chalcopyrite AgTlSe2 (biaxial ε∥ = -0.75%, (100) plane) was studied in PET-OMAD-S (machine-learned potential), where its strain energy equals 0.417 meV/atom and its direction-averaged in-plane stress σip (positive for tension) equals -0.304 GPa.
Within PBEsol+U, Ga1 N4 P1 Zn2 (I-4, no. 82) (biaxial ε∥ = +1%, (001) plane) is found to have a strain energy of 1.505 meV/atom and a direction-averaged in-plane stress σip (positive for tension) of 2.478 GPa.